We ran DFT (PBEsol) on CdPbAs₂ (cadmium lead arsenide) (P4̄m2, No. 115) and found that its elastic constant C13 is 41.91 GPa, its elastic constant C33 is 62.36 GPa, its elastic constant C44 is 24.43 GPa, its Poisson's ratio (Hill average) is 0.341, its longitudinal speed of sound in a polycrystal is 3.321 km/s and its transverse speed of sound in a polycrystal is 1.631 km/s.

We ran hybrid DFT (HSE06) on ZrIr₂Pt intermetallic (P4/mmm, No. 123) and found that its elastic constant C13 is 202.4 GPa, its elastic constant C33 is 461.3 GPa, its elastic constant C44 is 215.6 GPa, its Poisson's ratio (Hill average) is 0.241, its longitudinal speed of sound in a polycrystal is 5.402 km/s and its transverse speed of sound in a polycrystal is 3.154 km/s.

We ran DFT (PBEsol) on SrCa₂Se₃ (strontium calcium selenide) (P3̄m1, No. 164) and found that its elastic constant C13 is 33.07 GPa, its elastic constant C33 is 83.39 GPa, its elastic constant C44 is 40.40 GPa, its Poisson's ratio (Hill average) is 0.232, its longitudinal speed of sound in a polycrystal is 4.714 km/s and its transverse speed of sound in a polycrystal is 2.784 km/s.

When ZrZnSn2 (P4/mmm) is calculated with DFT (PBEsol), the elastic constant C13 is 76.99 GPa, the elastic constant C33 is 121.4 GPa, the elastic constant C44 is 39.90 GPa and the Poisson's ratio (Hill average) is 0.396.

When Y₄Al₃N₇ (yttrium aluminum nitride) (R3m, No. 160) is calculated with DFT (r2SCAN), the elastic constant C13 is 91.30 GPa, the elastic constant C33 is 429.8 GPa, the elastic constant C44 is 117.4 GPa, the Poisson's ratio (Hill average) is 0.287, the longitudinal speed of sound in a polycrystal is 7.766 km/s and the transverse speed of sound in a polycrystal is 4.243 km/s.

We ran hybrid DFT (HSE06) on SnSbAsO₆ (P312, No. 149) and found that its elastic constant C13 is 61.62 GPa, its elastic constant C33 is 126.1 GPa, its elastic constant C44 is 34.22 GPa, its Poisson's ratio (Hill average) is 0.315, its longitudinal speed of sound in a polycrystal is 5.670 km/s and its transverse speed of sound in a polycrystal is 2.949 km/s.

We ran DFT (PBEsol) on Ni3In (I4/mmm) and found that its elastic constant C13 is 167.2 GPa, its elastic constant C33 is 207.5 GPa, its elastic constant C44 is 93.72 GPa, its Drude plasma energy (mean over directions) is 4.307 eV, its Drude plasma energy (in the basal plane) is 3.919 eV and its Drude plasma energy (along c) is 4.993 eV.

When CsKH₂ (cesium potassium hydride) (R3m, No. 160) is calculated with PBEsol+D4, the elastic constant C13 is 4.83 GPa, the elastic constant C33 is 33.09 GPa, the elastic constant C44 is 8.30 GPa, the Poisson's ratio (Hill average) is 0.227, the longitudinal speed of sound in a polycrystal is 2.889 km/s and the transverse speed of sound in a polycrystal is 1.717 km/s.

When Ti₂Ir₂BiSb (titanium iridium bismuth antimonide) (P4̄m2, No. 115) is calculated with DFT (PBEsol), the elastic constant C13 is 125.0 GPa, the elastic constant C33 is 235.8 GPa, the elastic constant C44 is 58.98 GPa, the Poisson's ratio (Hill average) is 0.340, the longitudinal speed of sound in a polycrystal is 4.568 km/s and the transverse speed of sound in a polycrystal is 2.248 km/s.

We ran DFT (PBEsol) on V₂CGa (R3̄m, No. 166) and found that its elastic constant C13 is 110.8 GPa, its elastic constant C33 is 319.7 GPa, its elastic constant C44 is 72.15 GPa, its Drude plasma energy (mean over directions) is 4.061 eV, its Drude plasma energy (in the basal plane) is 4.027 eV and its Drude plasma energy (along c) is 4.129 eV.

We ran DFT (PBEsol) on Gd₂Ru₃Pt intermetallic (R3̄m, No. 166) and found that its elastic constant C13 is 117.6 GPa, its elastic constant C33 is 282.6 GPa, its elastic constant C44 is 71.31 GPa, its largest spin moment on one atom is 7.025 μB, its Poisson's ratio (Hill average) is 0.353 and its longitudinal speed of sound in a polycrystal is 4.517 km/s.

We ran DFT-LDA on V₂Pb intermetallic (I4/mmm, No. 139) and found that its elastic constant C13 is 100.2 GPa, its elastic constant C33 is 226.6 GPa, its elastic constant C44 is 84.47 GPa, its Poisson's ratio (Hill average) is 0.291, its longitudinal speed of sound in a polycrystal is 4.824 km/s and its transverse speed of sound in a polycrystal is 2.618 km/s.